Computed values

α-cristobalite SiO2(101) with 4.9 single silanols per nm², band of the O-H stretch of weakly hydrogen-bonded OH bonded to Si and Zr (one mode per cell) at the reacting site after the step Zr-O-H* + HfCl4 → Zr-O-HfCl3* + HCl (earlier: ZrCl4 binds at O-H and loses Cl as HCl, then H2O replaces the grafted group's Cl with OH, releasing HCl (three times)), 1.6 nm² cell / r2SCAN+rVV10 (remark: not checked against measurements; the product may have lower forms) / IR band intensity per simulation cell (electric field along the surface normal) 2.1 km/mol